Calculated properties

formula  symmetry  case  theory  remark  result
tetragonal Bi2CoTi4  #140  (1 0 1) surface, 6.5 Å thick layer  HSEsol  doubtful: it includes the strain energy of another functional's geometry  surface energy 1.7 J m⁻²
tetragonal Mn5Nb4V  #123  (1 1 0) surface, 8.5 Å thick layer  r2SCAN+rVV10  doubtful  electron work function 4.5 eV